Simulation summary

* β-Ga2O3, point defect Pt_Ga, q = +1 defects on Ga(oct) sites at 1E20/cm³, excl. free-carrier scattering: HSE06 (partly with r²SCAN force constants) + T-matrix and Boltzmann transport (remark: the same calculation in r2SCAN missed its lab check on dopants that give free carriers; the longest shear waves are probably too slow) mode-averaged phonon scattering rate at 1 THz due solely to defect-induced mass disorder 0.31 ns⁻¹
* 3C-CSi (No. 216), point defect Cr_Si, [defect] = 1×10²⁰ cm⁻³, q = +2, ignoring scattering from mobile carriers: PBEsol (partly with r²SCAN force constants) + T-matrix and Boltzmann transport (remark: the same calculation in r2SCAN missed its lab check on dopants that give free carriers; from a small supercell, whose images affect the defect strongly) mode-averaged phonon scattering rate at 2 THz due solely to defect-induced mass disorder 0.059 ns⁻¹, mode-averaged phonon scattering rate at 3 THz due solely to defect-induced mass disorder 0.36 ns⁻¹, mode-averaged phonon scattering rate at 4 THz due solely to defect-induced mass disorder 1.5 ns⁻¹, mode-averaged phonon scattering rate at 6 THz due solely to defect-induced mass disorder 19 ns⁻¹, mode-averaged phonon scattering rate at 8 THz due solely to defect-induced mass disorder 71 ns⁻¹, mode-averaged phonon scattering rate at 12 THz due solely to defect-induced mass disorder 33 ns⁻¹
* zinc-blende BP, point defect C_B, neutral charge state, 1 unpaired electron, defect concentration 1 × 10²⁰ cm⁻³: HSE06 (partly with r²SCAN force constants) + T-matrix and Boltzmann transport (remark: the same calculation in r2SCAN missed its lab check; leaves out scattering by the defect's spin or reorientation; from a small supercell, whose images affect the defect strongly) mode-averaged phonon scattering rate at 1.5 THz due solely to defect-induced mass disorder 5e-05 ns⁻¹, mode-averaged phonon scattering rate at 2 THz due solely to defect-induced mass disorder 0.00016 ns⁻¹, mode-averaged phonon scattering rate at 3 THz due solely to defect-induced mass disorder 0.00086 ns⁻¹, mode-averaged phonon scattering rate at 4 THz due solely to defect-induced mass disorder 0.0029 ns⁻¹, mode-averaged phonon scattering rate at 6 THz due solely to defect-induced mass disorder 0.022 ns⁻¹, mode-averaged phonon scattering rate at 8 THz due solely to defect-induced mass disorder 0.096 ns⁻¹
* ZnInGaO4 (zinc indium gallium oxide) (No. 160), point defect Al_In, ordered structure, neutral charge state, defect concentration 1×10²⁰ cm⁻³: PBEsol (partly with r²SCAN force constants) + T-matrix and Boltzmann transport (remark: the same calculation in r2SCAN missed its lab check; the real, disordered material conducts heat much less well) mode-averaged phonon scattering rate at 0.5 THz due solely to defect-induced mass disorder 0.0095 ns⁻¹, mode-averaged phonon scattering rate at 1 THz due solely to defect-induced mass disorder 0.14 ns⁻¹, mode-averaged phonon scattering rate at 1.5 THz due solely to defect-induced mass disorder 0.72 ns⁻¹, mode-averaged phonon scattering rate at 2 THz due solely to defect-induced mass disorder 1.5 ns⁻¹, mode-averaged phonon scattering rate at 3 THz due solely to defect-induced mass disorder 10 ns⁻¹, mode-averaged phonon scattering rate at 4 THz due solely to defect-induced mass disorder 25 ns⁻¹
* ZnO (zinc oxide), point defect N_O, [defect] = 1×10²⁰ cm⁻³, q = -1, ignoring scattering from mobile carriers: r²SCAN + T-matrix and Boltzmann transport (remark: this method missed its lab check on dopants that give free carriers; the longest shear waves are probably too slow) mode-averaged phonon scattering rate at 0.5 THz due solely to defect-induced mass disorder 1.1e-05 ns⁻¹, mode-averaged phonon scattering rate at 1 THz due solely to defect-induced mass disorder 0.00016 ns⁻¹
* C (Fd-3m), Ca on C's site, charge -2, no free-carrier scattering, 1e20 defects/cm³: HSE06 (partly with r²SCAN force constants) + T-matrix and Boltzmann transport (remark: the same calculation in r2SCAN missed its lab check on dopants that give free carriers; from a small supercell, whose images affect the defect strongly) mode-averaged phonon scattering rate at 4 THz due solely to defect-induced mass disorder 0.25 ns⁻¹, mode-averaged phonon scattering rate at 6 THz due solely to defect-induced mass disorder 1.6 ns⁻¹, mode-averaged phonon scattering rate at 8 THz due solely to defect-induced mass disorder 7.5 ns⁻¹, mode-averaged phonon scattering rate at 12 THz due solely to defect-induced mass disorder 140 ns⁻¹, mode-averaged phonon scattering rate at 16 THz due solely to defect-induced mass disorder 130 ns⁻¹, mode-averaged phonon scattering rate at 24 THz due solely to defect-induced mass disorder 69 ns⁻¹
* alpha-Al2O3 (No. 167), point defect Zr_Al, [defect] = 1×10²⁰ cm⁻³, q = +1, ignoring scattering from mobile carriers: PBEsol (partly with r²SCAN force constants) + T-matrix and Boltzmann transport (remark: the same calculation in r2SCAN missed its lab check on dopants that give free carriers) mode-averaged phonon scattering rate at 2 THz due solely to defect-induced mass disorder 0.58 ns⁻¹, mode-averaged phonon scattering rate at 3 THz due solely to defect-induced mass disorder 4.4 ns⁻¹, mode-averaged phonon scattering rate at 4 THz due solely to defect-induced mass disorder 30 ns⁻¹, mode-averaged phonon scattering rate at 6 THz due solely to defect-induced mass disorder 170 ns⁻¹, mode-averaged phonon scattering rate at 8 THz due solely to defect-induced mass disorder 76 ns⁻¹, mode-averaged phonon scattering rate at 12 THz due solely to defect-induced mass disorder 37 ns⁻¹
* cubic BN, point defect Co_B, 1 × 10^20 defects per cm^3, each with charge -1 and 3 unpaired electrons, no phonon scattering by free carriers: HSE06 (partly with r²SCAN force constants) + T-matrix and Boltzmann transport (remark: the same calculation in r2SCAN missed its lab check on dopants that give free carriers; leaves out scattering by the defect's spin or reorientation) mode-averaged phonon scattering rate at 3 THz due solely to defect-induced mass disorder 0.38 ns⁻¹, mode-averaged phonon scattering rate at 4 THz due solely to defect-induced mass disorder 1.4 ns⁻¹, mode-averaged phonon scattering rate at 6 THz due solely to defect-induced mass disorder 13 ns⁻¹, mode-averaged phonon scattering rate at 8 THz due solely to defect-induced mass disorder 140 ns⁻¹, mode-averaged phonon scattering rate at 12 THz due solely to defect-induced mass disorder 160 ns⁻¹, mode-averaged phonon scattering rate at 16 THz due solely to defect-induced mass disorder 69 ns⁻¹
* AlN (aluminum nitride), point defect H_N, [defect] = 1×10²⁰ cm⁻³, q = +2, ignoring scattering from mobile carriers: HSE06 (partly with r²SCAN force constants) + T-matrix and Boltzmann transport (remark: the same calculation in r2SCAN missed its lab check on dopants that give free carriers) mode-averaged phonon scattering rate at 2 THz due solely to defect-induced mass disorder 0.025 ns⁻¹, mode-averaged phonon scattering rate at 3 THz due solely to defect-induced mass disorder 0.12 ns⁻¹, mode-averaged phonon scattering rate at 4 THz due solely to defect-induced mass disorder 0.35 ns⁻¹, mode-averaged phonon scattering rate at 6 THz due solely to defect-induced mass disorder 1.6 ns⁻¹, mode-averaged phonon scattering rate at 8 THz due solely to defect-induced mass disorder 7.4 ns⁻¹, mode-averaged phonon scattering rate at 12 THz due solely to defect-induced mass disorder 5.7 ns⁻¹
* zinc-blende GaAs (F-43m), Co on Ga's site, charge -1, 3 unpaired electrons, no free-carrier scattering, 1e20 defects/cm³: HSE06 (partly with r²SCAN force constants) + T-matrix and Boltzmann transport (remark: the same calculation in r2SCAN missed its lab check on dopants that give free carriers; leaves out scattering by the defect's spin or reorientation; the change in the bonds probably reaches beyond the atoms calculated) mode-averaged phonon scattering rate at 0.5 THz due solely to defect-induced mass disorder 0.00025 ns⁻¹, mode-averaged phonon scattering rate at 1 THz due solely to defect-induced mass disorder 0.0048 ns⁻¹, mode-averaged phonon scattering rate at 1.5 THz due solely to defect-induced mass disorder 0.036 ns⁻¹, mode-averaged phonon scattering rate at 2 THz due solely to defect-induced mass disorder 0.27 ns⁻¹, mode-averaged phonon scattering rate at 3 THz due solely to defect-induced mass disorder 1.2 ns⁻¹, mode-averaged phonon scattering rate at 4 THz due solely to defect-induced mass disorder 0.18 ns⁻¹